Simulation summary

pristine Ta(110), reacted Cl2 (split into 2 × Cl (on Ta)), coverage 0.81 × 10¹⁴ cm⁻² by r2SCAN on r2SCAN+rVV10 geometries (remark: other products may be lower) => WF after adsorption 4.66 eV
the gas-phase dissociation SbCl2(OSiMe3) → SbCl(OSiMe3) + Cl by PBE0-D3(BJ)//ωB97X-D3(BJ) (remark: not checked against measurements) => bond dissociation energy D_0 3.53 eV
H-terminated diamond(111), with one H on each top C atom, ordered monolayer of the alkene C10H20 (C-H* + R-CH=CH2 → C-CH2CH2R*, R = octyl), 5.21 molecules/nm², 2 per cell by optB88-vdW on rev-vdW-DF2 geometries (remark: this kind of calculation missed its lab check; such changes were mostly too negative) => WF shift vs. uncoated substrate (flat-band vacuum-level step) -0.40 eV
initially clean Si(111)-(2×2) adatom–rest-atom surface after adsorption of 10.4 Br atoms per nm², reaction HBr(g) → Br(surface) + 1/2 H2(g), cell area 1.53 nm² by RPBE//r2SCAN+rVV10 (remark: r2SCAN+rVV10 missed its lab check on metals; a rebuilt layer, which a real surface needn't reach) => mean reaction energy between zero coverage and this coverage -1.00 eV